DFT results

crystal	symmetry	case	method	remark	minimum eigenvalue of the elastic dipole tensor P(q = -1), electron chemical potential at the VBM (positive for a defect that expands the host) [eV]	elastic dipole tensor, middle principal component, q = -1, E$_{F}$ at VBM, positive if the defect expands the lattice [eV]	elastic dipole tensor, max. principal value (q = -1, E$_{F}$ at VBM, > 0 for expansion) [eV]
wurtzite GaN	No. 186	lithium-germanium pair (Li$_{Ga}$–Ge$_{Ga}$), ground-state structure at each charge state q	r²SCAN	not checked against measurements	-1.7	-1.3	1.0